pristine tantalum (110) substrate, Si atom (in C6H14NSi; bonded to N, and to 4 Ta of the surface) of reacted SiH3(NiPr2) (split into C6H14NSi (on Ta) and 3 × H (on Ta)), adsorbed at a surface density of 0.81 × 10¹⁴ per cm² by r2SCAN ΔSCF on r2SCAN+rVV10 geometries (remark: not checked against measurements; other products may be lower) -> core-level Si 2p3/2 binding-energy shift (relative to Si bonded to 3 H and N in gaseous SiH3(NiPr2), after adding the adsorbate-free surface's work function) -3.04 eV, initial-state part of the Si 2p3/2 shift (relative to Si bonded to 3 H and N in gaseous SiH3(NiPr2), after adding the adsorbate-free surface's work function) 0.57 eV, final-state (screening) part of the Si 2p3/2 shift (relative to Si bonded to 3 H and N in gaseous SiH3(NiPr2), after adding the adsorbate-free surface's work function) -3.61 eV
Ge–Si bond cleavage in Ge(SiH3)(OH)F-SiH3 (a cluster model of SiGe) by OH⁻ in aqueous solution, with 3 extra explicit water molecules and 1 M etchant, via an associative route by ωB97M-V/SMD//B3LYP-D4 (remark: this method missed its lab check; the change with temperature is unreliable; ωB97M-V's barriers for Ge and SiGe are far above those from measured etch rates) -> Gibbs energy barrier at 80 °C (largest rise from the reactants or any minimum reached first) 88.5 kJ/mol, log10 of the Eyring rate per bond in s⁻¹ (80 °C, 1 mol/L of etchant) -0.2